Calculated properties

## orthorhombic LiKSeO4 (Imm2)
SevenNet-0 (machine-learned potential) results
volume per atom: 20 Å³/atom

## rhombohedral BiMgSrI (R-3m)
rVV10 results
volume per atom: 37 Å³/atom

## monoclinic ZrZn2F8 (C2/m)
DFT (PBEsol) results
volume per atom: 13 Å³/atom

## tetragonal NiCo5Ir (I4mm)
MACE-MPA-0 (machine-learned potential) results
volume per atom: 12 Å³/atom

## monoclinic Cd4Pd4SrBa5 (C2/m)
PET-OMat-S (machine-learned potential) results
volume per atom: 33 Å³/atom

## orthorhombic SnPbTeS (Pmmm)
SevenNet-0 (machine-learned potential) results
volume per atom: 30 Å³/atom

## monoclinic ZnMg2O3 (C2/c)
ωB97X results
volume per atom: 10 Å³/atom

## monoclinic Ca3Sr2Ba4 (C2/m)
PET-OMat-S (machine-learned potential) results
volume per atom: 54 Å³/atom

## Ge3Sn3Si2 (Cm)
r2SCAN meta-GGA results
volume per atom: 26 Å³/atom

## hexagonal Sn2Al3PtCa3 (P-62m)
DFT (PBEsol) results
volume per atom: 22 Å³/atom

## Fe4PdPt4 (I4/mmm)
MACE-MPA-0 (machine-learned potential) results
volume per atom: 14 Å³/atom

## Nb5W3 (Cmmm)
MACE-MPA-0 (machine-learned potential) results
volume per atom: 17 Å³/atom

## monoclinic IrV2Te6 (C2/m)
DFT (PBEsol) results
volume per atom: 24 Å³/atom

## monoclinic CuNi2TeS5 (Cm)
r²SCAN+D3(BJ) results
volume per atom: 17 Å³/atom

## monoclinic TiGeO4 (P2_1/c)
DFT (PBEsol) results
volume per atom: 10 Å³/atom

## In2SiS (P-4m2)
r2SCAN meta-GGA results
volume per atom: 27 Å³/atom

## Pt2Co3Ni2Al7 (P2/m)
DFT (PBEsol) results
volume per atom: 12 Å³/atom

## hexagonal Au3Pd3Mg (P6_3/m)
DFT (PBEsol) results
volume per atom: 16 Å³/atom

## Co2PtNi4 (Imm2)
MACE-MPA-0 (machine-learned potential) results
volume per atom: 12 Å³/atom

## Ba3La6Co2Cu (P-31m)
HSE06 hybrid DFT results
volume per atom: 39 Å³/atom

## Ca2Pd4InSn (P-3m1)
DFT (PBEsol) results
volume per atom: 20 Å³/atom

## tetragonal Cu8Co (I4/mmm)
r2SCAN meta-GGA results
volume per atom: 11 Å³/atom

## tetragonal Ni4Ti (I4/m)
MACE-MPA-0 (machine-learned potential) results
volume per atom: 12 Å³/atom

## In2AlGa2As4Sb (Cm)
r2SCAN meta-GGA results
volume per atom: 26 Å³/atom